DFT results

## IGZO in P2/m, no. 10, interstitial fluorine atom, atomically ordered alloy
PBE0 results
remark: F_i can rearrange into a lower defect
acceptor ionization energy (0/−): 1.29 eV